Computed values

1. Ba5SrTa2N6 (space group Amm2, No. 38): r²SCAN (remark: doubtful: the cell and its end members may not have kept one structure) energy of mixing ΔE_mix (reference states: Sr3TaN3 and Ba3TaN3, both in space group Cmcm) 14.16 meV/atom